Calculated properties

With rev-vdW-DF2, we obtain for the rhodium (211) surface with adsorbed AlCl (1.07 nm² cell) (remark: not checked against measurements; at best metastable in rev-vdW-DF2) an E_ads per adsorbate at 5.6 nm⁻² (average, negative = bound) of -3.87 eV and an E_ads per adsorbate at 14.1 nm⁻² (average, negative = bound) of -3.00 eV.
With optB88-vdW//rev-vdW-DF2, we obtain for an adlayer of NH3 on Mo(321) (1.11 nm² cell) (remark: a forced packing, past saturation) an E_ads per adsorbate at 10.8 nm⁻² (average, negative = bound) of -0.47 eV.
Calculations on the ruthenium (10-15) surface with adsorbed CO (1.35 nm² cell) with rev-vdW-DF2 yield an E_ads per adsorbate at 15.5 nm⁻² (average, negative = bound) of -1.50 eV.
Calculations on an adlayer of CO on W(110) (1.14 nm² cell) with rev-vdW-DF2 (remark: a forced packing, past saturation) yield an E_ads per adsorbate at 17.6 nm⁻² (average, negative = bound) of -1.09 eV.
With r2SCAN+rVV10//rev-vdW-DF2, we obtain for a COD overlayer on Ir(111) (1.61 nm² cell, cod: 1,5-cyclooctadiene) (remark: not checked against measurements; a forced packing, past saturation) an E_ads per adsorbate at 3.7 nm⁻² (average, negative = bound) of -1.55 eV, an E_ads per adsorbate at 4.3 nm⁻² (average, negative = bound) of -0.79 eV and an E_ads per adsorbate at 5.0 nm⁻² (average, negative = bound) of 0.82 eV.